First-principles data

With r²SCAN, we obtain for rhombohedral TaCu5 (R-3c) a volume of 12.7 A^3/atom.